Simulation summary

Q: What does rev-vdW-DF2 give for Nb (niobium metal) [#229]?
A: The cohesive energy is 7.34 eV per atom.
Experiment gives it a cohesive energy of 7.57 eV per atom (0 K).

Task: estimate the r²SCAN+rVV10 + SOC result for substrate-free 1L-SnO with one adsorbed O atom (remark: one charge is never the lowest in HSE06 (negative U); such values missed their lab check).
Answer: (−/0) acceptor level above the valence band 2.39 eV, (−/0) acceptor level below the conduction band 1.02 eV, (0/-1) transition level referenced to vacuum -3.47 eV, (2−/−) double acceptor level above the valence band 2.17 eV, (2−/−) double acceptor level below the conduction band 1.24 eV and (-1/-2) transition level referenced to vacuum -3.70 eV

Task: estimate the rev-vdW-DF2 result for the elementary step Mo(PF2)(PF3)2* + * → Mo(PF3)2* + PF2* on Mo(110) (remark: this method puts whole depositions too far uphill).
Answer: reaction energy for separately adsorbed reactants and products -1.08 eV

Task: estimate the PBE0-D3(BJ)//ωB97X-D3(BJ) result for the gas-phase dissociative electron attachment e⁻ + Ta(NtBu)H2 → TaH2⁻ + NtBu (remark: not checked against measurements; a ground state's spin is unsure).
Answer: thermodynamic threshold energy at 0 K 5.44 eV

Q: What does r²SCAN+rVV10 give for a rearranged form of bare C54-TiSi2(001), after adsorbing 11.5 Cl per nm² (surface unit cell of 1.57 nm²) (remark: a rebuilt layer, which a real surface needn't reach; from a provisional projection)?
A: The mean ICOHP of the intact Ti–Si back bonds before modification, for surface Ti bonded to 1 Cl of the added atoms is -1.76 eV and the ⟨ICOHP⟩ of intact Ti–Si backbonds, after modification, surface Ti with 1 added Cl is -1.62 eV.

Task: estimate the DFT-PBEsol result for the Σ73 (981)[-111] symmetric tilt grain boundary in fcc Cu (remark: the same calculation in r2SCAN missed its lab check; a lower structure may exist; may depend on the cell's size).
Answer: grain-boundary energy, γGB 0.630 J/m²

Task: estimate the ωB97M-V/SMD//B3LYP-D4 result for the aqueous cleavage of the Sb-O bond of Sb(OH)2-OSb(OH)2 (a cluster model of the native oxide of a III-V compound of Sb) by F⁻ (associative attack at 1 molar etchant, with 3 more water molecules included explicitly) (remark: this method missed its lab check).
Answer: gas-phase electronic energy component of the Gibbs free energy of activation at 25 °C -124.8 kJ mol⁻¹, continuum solvation term of the activation Gibbs energy ΔG‡ at 25 °C 122.4 kJ mol⁻¹, vibrational zero-point term in the activation Gibbs energy at T = 25 °C 2.0 kJ mol⁻¹, thermal correction to ΔH‡ at 25 °C (ZPE not included) -8.0 kJ mol⁻¹ and entropic contribution (−TΔS‡) to the Gibbs free energy of activation at 25 °C 74.4 kJ mol⁻¹

Q: What does rev-vdW-DF2 on r²SCAN+rVV10 geometries give for one Ar atom in amorphous SiO_x network with stoichiometry x = 1.75 (represented by Si40O70) (deepest energy well in a single cell, centered 3.17 Å from the closest atom of the undisturbed matrix, with a closest contact of 3.24 Å between Ar and O) (remark: not checked against measurements; the glass is a bond-switching model)?
A: The incorporation energy relative to the isolated gas species (negative if bound) is -0.22 eV.